Within r2SCAN+U, LiAgCr<sub>2</sub>O<sub>4</sub> (space group P-3m1) is found to have a lead of parallel spins with both orders on one structure of -29.3 meV per magnetic atom, a change of the lead of parallel spins for each 1% more volume of 3.42 meV per magnetic atom, an excess volume of parallel spins over the opposed order of 0.87 %, a size of the moments with parallel spins over that in the opposed order of 1.02, a share of the antiparallel order's lead that 1% more volume takes away of 11.7 % and a lead of the antiparallel order, with both orders on one structure of 29 meV per magnetic atom.
Within r2SCAN, cubic CaZrF<sub>6</sub> (space group Fm-3m) is found to have a density of 2.62 g/cm³, an energy above competing phases of 33 meV/atom and a cohesive energy of 5.74 eV/atom.